DFT results

Calculations on rhombohedral MgZrO3 (R-3) (gap: G0W0) with G₀W₀@r2SCAN yield a calculated Eg^dir (G0W0, no excitonic effects) of 7.02 eV.

With G₀W₀@r2SCAN, we obtain for Sr2Si5N8 (Cc) a calculated Eg^dir (G0W0, no excitonic effects) of 5.47 eV.

With G₀W₀@r2SCAN, we obtain for Hf3GeO8 (I-42m) a calculated Eg^dir (G0W0, no excitonic effects) of 7.15 eV.

With G₀W₀@r2SCAN, we obtain for CsCl-type CaO a calculated Eg^dir (G0W0, no excitonic effects) of 5.81 eV.

Calculations on ordered inverse spinel Zn2TiO4 with G₀W₀@r2SCAN yield a calculated Eg^dir (G0W0, no excitonic effects) of 4.57 eV.

Calculations on Al2GeS (I-42d) with G₀W₀@r2SCAN yield a calculated Eg^dir (G0W0, no excitonic effects) of 2.41 eV.

With G₀W₀@r2SCAN, we obtain for Na5AsSe4Br2 (Amm2) (gap: G0W0) a calculated Eg^dir (G0W0, no excitonic effects) of 3.17 eV.

With G₀W₀@r2SCAN, we obtain for orthorhombic Ca3Ga4O9 (Cmm2) a calculated Eg^dir (G0W0, no excitonic effects) of 5.38 eV.

With G₀W₀@r2SCAN, we obtain for Ti3SnO8 (Cmmm) (gap: G0W0) a calculated Eg^dir (G0W0, no excitonic effects) of 3.46 eV.

Calculations on anatase-type ZrO2 (gap: G0W0) with G₀W₀@r2SCAN yield a calculated Eg^dir (G0W0, no excitonic effects) of 6.43 eV.

Calculations on pyrite-type MgTe2 with G₀W₀@r2SCAN yield a calculated Eg^dir (G0W0, no excitonic effects) of 2.17 eV.

Calculations on rhombohedral Sr3Lu4O9 (R32) with G₀W₀@r2SCAN yield a calculated Eg^dir (G0W0, no excitonic effects) of 5.19 eV.